CeReC₂ in No. 62; r2SCAN; ρ 11.08 g/cc; cohesive energy per atom 6.91 eV atom⁻¹; total density of states (TDOS) at EF 0.667 per eV per atom
IrTeBr in No. 148, spin polarisation off; r²SCAN+rVV10; ρ 8.96 g/cc; cohesive energy per atom 4.15 eV atom⁻¹
tetradymite-type Sb2Te2Se in R-3m; r²SCAN+D4; ρ 6.13 g/cc; energy above the convex hull of competing phases -12 meV/atom
KCrCl₃ in No. 72; r²SCAN+U; ρ 2.67 g/cc; energy above the convex hull of competing phases 10 meV/atom